Calculated properties

| Crystal | Symmetry | Functional | Remark | Result |
|---|---|---|---|---|
| KYCrCl6 | C2/c, monoclinic | r²SCAN+U+rVV10 | - | distance to the next valence band of its spin 0.00 eV; distance to the valence top of the other spin 2.44 eV |
| LaPt3Ge | I4mm, tetragonal | r2SCAN | - | mean Bader basin volume (La) 19.9 Å³; mean Bader basin volume (Pt) 20.8 Å³; mean Bader basin volume (Ge) 13.7 Å³ |
| Cr4SbSe8 | R-3m | r2SCAN | - | formation energy -0.6 eV/atom |
| Ca2Pd3Sn4 | Cmce, orthorhombic | r2SCAN | - | mean Bader charge (Ca) 1.37 e; mean Bader charge (Pd) -0.83 e; mean Bader charge (Sn) -0.07 e |
| Cs3Ac2NpSe6 | C2/m | HSE06 | - | computed least direct gap 2.34 eV |
| Ba3LaTc2O9 | P6_3/mmc, hexagonal | r2SCAN | - | states at the Fermi level 0.44 per eV per atom |
| calcium thiosilicate | Ama2, orthorhombic | r2SCAN | - | nearest neighbours (Si–S) 2.12 Å; nearest neighbours (Ca–S) 2.71 Å |
| Na2LaAcS4 | P2/m, monoclinic | r²SCAN+rVV10 | - | mean electron effective mass 0.68 m_e |
| beryllium monoxide | I4/m, tetragonal | r2SCAN | - | mean electron effective mass 0.63 m_e |
| ScPdPtAl | F-43m, cubic | r2SCAN | - | colour CIELAB (L*) 73; colour CIELAB (a*) 15; colour CIELAB (b*) 14; colour CIELAB (C*) 21 |
| SrCa2LaAg4 | R-3m, rhombohedral | r2SCAN | - | nearest neighbours (La–Ag) 3.19 Å; nearest neighbours (Ca–Ag) 3.21 Å; nearest neighbours (Sr–Ag) 3.29 Å |
| BaMg9Ag3 | C2/m, monoclinic | r2SCAN | - | elastic constant (C46) 2.0 GPa |
| Ti6Ga2Al | P-62m | r2SCAN | - | log moment slope with log volume 4.04; hydrostatic bulk modulus 113 GPa |
| LaRu4P3 | P4/mmm, tetragonal | r2SCAN | - | interband ε2 (3 eV) 14; interband ε2 (5 eV) 7.9 |
| Rb3TlO2 | Pmmn, orthorhombic | r²SCAN+rVV10 | - | mean Bader charge (Rb) 0.78 e; mean Bader charge (Tl) 0.31 e; mean Bader charge (O) -1.32 e |
| TaNbVRu | F-43m | r2SCAN | - | interband ε2 (0.5 eV) 57; interband ε2 (0.75 eV) 53; interband ε2 (1 eV) 55; interband ε2 (1.25 eV) 40; interband ε2 (1.5 eV) 41; interband ε2 (2 eV) 41 |
| Rb2Th(SH)2S2 | C2/m, monoclinic | r²SCAN+rVV10 | - | band centre from the valence band top (filled shells, H 1s) -4.46 eV; electrons per atom (filled shells, S 3p) 4.8; band centre from the valence band top (filled shells, S 3p) -1.35 eV |
| YbMg2Cu9 | P6_3/mmc, hexagonal | r2SCAN | metallic, and in good metals electrons carry most of the heat | bulk over shear modulus 2.22; longitudinal sound speed 4.74 km/s; transverse sound speed 2.51 km/s; mean sound speed 2.81 km/s; Debye temperature 345 K; minimum lattice thermal conductivity 0.93 W/(m K) |
| Y3CoGa | C2/m, monoclinic | r2SCAN | - | states at the Fermi level per eV per atom of its element (Y 4d) 0.60; states at the Fermi level per eV per atom of its element (Co 3d) 0.49; states at the Fermi level per eV per atom of its element (Ga 4s) 0.017; states at the Fermi level per eV per atom of its element (Ga 4p) 0.21 |
| Li4FeW3O12 | P2 | r²SCAN+U | - | mean electron effective mass 2.60 m_e |
| Ac4NiAl3O12 | I4/mmm | r²SCAN+U | - | hole mass (in the ab plane) 5.3 m_e; hole mass (along c) 1.2 m_e |
| AgScCr2O8 | I-4m2, tetragonal | r²SCAN shifted to the HSE06 gap | - | refractive index at 589 nm (across c) 2.79; refractive index at 589 nm (along c) 2.87 |
| Zr10VBi5 | I422, tetragonal | r2SCAN | - | shear modulus 50.7 GPa; Young's modulus 131 GPa; Poisson ratio 0.29; density 9.06 g/cm³; hydrostatic bulk modulus 104 GPa; universal anisotropy index 0.44 |
| Ba3Sn4P6 | P2_1/m, monoclinic | HSE06 | - | computed band gap 1.3 eV |
| La3Cu7Zn2 | R-3m | r2SCAN | - | shear modulus 28.8 GPa; Young's modulus 77.3 GPa; Poisson ratio 0.34; density 7.87 g/cm³; hydrostatic bulk modulus 79.9 GPa; universal anisotropy index 0.52 |
| ZnAu2Cl8 | C2/c | r²SCAN+rVV10 | - | mean Bader charge (Zn) 1.22 e; mean Bader charge (Au) 0.85 e; mean Bader charge (Cl) -0.37 e |
| TlCdVCl6 | C2/c | HSE06 | - | computed band gap 2.7 eV |
| MgGa2I8 | C2/m, monoclinic | r²SCAN+rVV10 | - | electrons per atom (filled shells, Ga 4s) 1.1; band centre from the valence band top (filled shells, Ga 4s) -6.93 eV; electrons per atom (filled shells, Ga 4p) 1.8; electrons per atom (filled shells, I 5p) 5.3; band centre from the valence band top (filled shells, I 5p) -1.53 eV |
| CaY2GeC | P4/mmm | r2SCAN | - | field gradient Vzz (Ca) -10.3 ×10²¹ V/m²; field gradient's asymmetry (Ca) 0.00; quadrupole coupling size (Ca) 10.1 MHz; highest NQR line (Ca) 2.17 MHz; field gradient Vzz (Y) -27.8 ×10²¹ V/m²; field gradient's asymmetry (Y) 0.02 |
| Mo2Pd4Pt3 | P-1, triclinic | r2SCAN | - | mean interband ε2 from 800 to 2500 nm 75 |
| FrAg2Br3 | Cmcm, orthorhombic | r²SCAN+rVV10 | - | formation energy -0.9 eV/atom |
| Ca6ScS8 | Fm-3m, cubic | r2SCAN | - | interband ε2 (3 eV) 0.05; interband ε2 (5 eV) 3.5 |